DFT results

crystal, space group, case, method, lattice constant a [Å], b-axis length [Å], lattice parameter c [Å], average nearest-neighbor distance at the 6-coordinate dopant site [Å], change in average atomic volume [%]
MgZn₂O₃, No. 11, "substitutional lithium on the zinc site (site 2 of 2), 1 in every 8 substituted", r2SCAN meta-GGA, 5.163, 2.997, 7.329, 2.148, -1.607